[mBJ] HfSeH2 (space group R3m), -1.5% biaxial strain in the (0001) plane: computed band gap = 1.5 eV
[HSE12s] calcium strontium silicide CaSrSi (space group F-43m): computed smallest direct gap = 0.842 eV, hole mass (harmonic mean over directions) = 0.611 m_e
[PBEsol] Cu2ZnGeTe4 (space group I-4), -2% uniaxial strain along [100]: energy relative to the unstrained cell = 1.355 meV/atom, uniaxial stress, positive in tension = -0.827 GPa
[LDA] Y2CuAgSe4 (space group Cm): volume = 23 Å³/atom